DFT results

Compound & Symmetry & Case & Functional & Result \\
\hline
ordered In0.5Ga0.5S & - & 2D sheet, two monolayers stacked with a 180° twist, sulfur above indium & PBE+D3(BJ) & unit-cell parameter a 3.729 Å; mean nearest-neighbor separation 2.445 Å; thickness d from the bottommost to the topmost atom 12.89 Å; centre-to-centre interlayer spacing 7.949 Å \\
monoclinic Zr2CN & C2/m & - & r2SCAN & atomic volume 13 Å³ per atom \\